CuZn14Hf13O42 (#1)
functional: HSE
remark: the magnetic order is undecided
maximum on-site magnetic moment: 0.56 Bohr magnetons
magnetisation μ0M: 0.01 T

MoFe6Sb4 (I4/mmm)
functional: r²SCAN
maximum on-site magnetic moment: 2.95 Bohr magnetons
magnetisation μ0M: 0.95 T
magnitude of the spin polarization at the Fermi level: 13 %
energy gain of the FM state over the most stable alternative spin configuration: 13 meV per magnetic atom

BaRuIn3 (#221)
functional: r²SCAN
maximum on-site magnetic moment: 0.26 Bohr magnetons
magnetisation μ0M: 0.04 T
magnitude of the spin polarization at the Fermi level: 20 %
energy gain of the FM state over the most stable alternative spin configuration: 6 meV per magnetic atom

CrB-type YCo
functional: r2SCAN+rVV10
maximum on-site magnetic moment: 1.47 Bohr magnetons
magnetisation μ0M: 0.00 T
magnitude of the spin polarization at the Fermi level: 0.00 %
energy gain of the FM state over the most stable alternative spin configuration: -64 meV per magnetic atom
experiment: YCo (amorphous): saturation moment per atom = 0.3 μB (film, 4.2 K)

YPuN2 (#166)
functional: r²SCAN
remark: the magnetic order is undecided
maximum on-site magnetic moment: 4.22 Bohr magnetons
magnetisation μ0M: 0.03 T
magnitude of the spin polarization at the Fermi level: 38 %

Hf2SnV5S12 (P-1)
functional: r²SCAN
remark: the magnetic order is undecided
maximum on-site magnetic moment: 1.96 Bohr magnetons
magnetisation μ0M: 0.00 T
energy gain of the FM state over the most stable alternative spin configuration: -2 meV per magnetic atom

Co5Au2Al6 (#166)
functional: r²SCAN
maximum on-site magnetic moment: 1.14 Bohr magnetons
magnetisation μ0M: 0.00 T
magnitude of the spin polarization at the Fermi level: 0.00 %
energy gain of the FM state over the most stable alternative spin configuration: -42 meV per magnetic atom

Sr20Ge11 (Amm2)
functional: r²SCAN
remark: the magnetic order is undecided
maximum on-site magnetic moment: 0.03 Bohr magnetons
magnetisation μ0M: 0.02 T
magnitude of the spin polarization at the Fermi level: 72 %

Tb3Co2Ge3 (#63)
functional: r²SCAN
remark: 4f moments left out
maximum on-site magnetic moment: 1.33 Bohr magnetons
magnetisation μ0M: 0.00 T
magnitude of the spin polarization at the Fermi level: 0.00 %
energy gain of the FM state over the most stable alternative spin configuration: -7 meV per magnetic atom

RbV4O10 (#12)
functional: r²SCAN
remark: the magnetic order is undecided
maximum on-site magnetic moment: 0.24 Bohr magnetons
magnetisation μ0M: 0.00 T
magnitude of the spin polarization at the Fermi level: 0.00 %
energy gain of the FM state over the most stable alternative spin configuration: -1 meV per magnetic atom

Lu4Mn4B13C3 (#6)
functional: r²SCAN
maximum on-site magnetic moment: 2.64 Bohr magnetons
magnetisation μ0M: 0.00 T
magnitude of the spin polarization at the Fermi level: 0.00 %
energy gain of the FM state over the most stable alternative spin configuration: -12 meV per magnetic atom

Cu5Be10Co3Ga2O10 (#156)
functional: r²SCAN
remark: the magnetic order is undecided
maximum on-site magnetic moment: 2.03 Bohr magnetons
magnetisation μ0M: 0.24 T
magnitude of the spin polarization at the Fermi level: 60 %
energy gain of the FM state over the most stable alternative spin configuration: 0.0 meV per magnetic atom

PuGeO4 (#88)
functional: r2SCAN+U
maximum on-site magnetic moment: 3.59 Bohr magnetons
magnetisation μ0M: 0.00 T
energy gain of the FM state over the most stable alternative spin configuration: -4 meV per magnetic atom

RbSr2La2BiCu3O10 (#2)
functional: r²SCAN
maximum on-site magnetic moment: 0.51 Bohr magnetons
magnetisation μ0M: 0.00 T

Gd12Ga4O23 (#6)
functional: r²SCAN
remark: the magnetic order is undecided
maximum on-site magnetic moment: 6.86 Bohr magnetons
magnetisation μ0M: 0.59 T

WMn2Pt5 (Cmmm)
functional: r²SCAN
maximum on-site magnetic moment: 3.81 Bohr magnetons
magnetisation μ0M: 0.67 T
magnitude of the spin polarization at the Fermi level: 25 %
energy gain of the FM state over the most stable alternative spin configuration: 59 meV per magnetic atom

Bi15TcO8Se16 (#99)
functional: r2SCAN+rVV10
remark: the magnetic order is undecided
maximum on-site magnetic moment: 2.19 Bohr magnetons
magnetisation μ0M: 0.05 T

Hf2TiN (#194)
functional: r²SCAN
remark: the magnetic order is undecided
maximum on-site magnetic moment: 0.20 Bohr magnetons
magnetisation μ0M: 0.00 T
magnitude of the spin polarization at the Fermi level: 0.00 %
energy gain of the FM state over the most stable alternative spin configuration: -1 meV per magnetic atom

BaIr2O6 (#162)
functional: r²SCAN
maximum on-site magnetic moment: 0.40 Bohr magnetons
magnetisation μ0M: 0.00 T
magnitude of the spin polarization at the Fermi level: 0.00 %
energy gain of the FM state over the most stable alternative spin configuration: -13 meV per magnetic atom

Ti2FeCo3Si2 (#224)
functional: r²SCAN
maximum on-site magnetic moment: 1.04 Bohr magnetons
magnetisation μ0M: 0.38 T
magnitude of the spin polarization at the Fermi level: 100 %
energy gain of the FM state over the most stable alternative spin configuration: 49 meV per magnetic atom

Mn2FeB2 (#127)
functional: r²SCAN
maximum on-site magnetic moment: 2.37 Bohr magnetons
magnetisation μ0M: 1.71 T
magnitude of the spin polarization at the Fermi level: 43 %
energy gain of the FM state over the most stable alternative spin configuration: 50 meV per magnetic atom

LuHfCuAl3 (R3m)
functional: r²SCAN
maximum on-site magnetic moment: 0.24 Bohr magnetons
magnetisation μ0M: 0.08 T
magnitude of the spin polarization at the Fermi level: 11 %

PbGd12In3O24 (#148)
functional: r²SCAN
remark: the magnetic order is undecided
maximum on-site magnetic moment: 6.85 Bohr magnetons
magnetisation μ0M: 0.02 T
energy gain of the FM state over the most stable alternative spin configuration: -6 meV per magnetic atom

Y7HfGeW7O32 (#1)
functional: r2SCAN+U
remark: the magnetic order is undecided
maximum on-site magnetic moment: 0.44 Bohr magnetons
magnetisation μ0M: 0.14 T
energy gain of the FM state over the most stable alternative spin configuration: -0.5 meV per magnetic atom

copper chromate (#74)
functional: r2SCAN+U+rVV10
maximum on-site magnetic moment: 0.72 Bohr magnetons
magnetisation μ0M: 0.00 T
energy gain of the FM state over the most stable alternative spin configuration: -2 meV per magnetic atom

GdFe15InSi15O48 (#1)
functional: HSEsol
maximum on-site magnetic moment: 6.85 Bohr magnetons
magnetisation μ0M: 0.04 T
energy gain of the FM state over the most stable alternative spin configuration: -2 meV per magnetic atom

Ni4Al2Ti9O25 (#11)
functional: r²SCAN
maximum on-site magnetic moment: 1.61 Bohr magnetons
magnetisation μ0M: 0.00 T
energy gain of the FM state over the most stable alternative spin configuration: -4 meV per magnetic atom

YMnBi2 (#164)
functional: r²SCAN
maximum on-site magnetic moment: 4.22 Bohr magnetons
magnetisation μ0M: 0.42 T
magnitude of the spin polarization at the Fermi level: 81 %
energy gain of the FM state over the most stable alternative spin configuration: 34 meV per magnetic atom

Fe2Sc3Ga2O10 (#166)
functional: r²SCAN
remark: the magnetic order is undecided
maximum on-site magnetic moment: 3.46 Bohr magnetons
magnetisation μ0M: 0.00 T

Ti2CBi (#166)
functional: r2SCAN+rVV10
remark: the magnetic order is undecided
maximum on-site magnetic moment: 0.10 Bohr magnetons
magnetisation μ0M: 0.05 T
magnitude of the spin polarization at the Fermi level: 15 %
energy gain of the FM state over the most stable alternative spin configuration: 1 meV per magnetic atom

Na2Mg2Zr4Ru3 (#139)
functional: r²SCAN
remark: the magnetic order is undecided
maximum on-site magnetic moment: 0.35 Bohr magnetons
magnetisation μ0M: 0.00 T
magnitude of the spin polarization at the Fermi level: 0.00 %
energy gain of the FM state over the most stable alternative spin configuration: -3 meV per magnetic atom

Zr2MoAl3 (R-3m)
functional: r²SCAN
remark: the magnetic order is undecided
maximum on-site magnetic moment: 0.12 Bohr magnetons
magnetisation μ0M: 0.04 T
magnitude of the spin polarization at the Fermi level: 9 %
energy gain of the FM state over the most stable alternative spin configuration: 1 meV per magnetic atom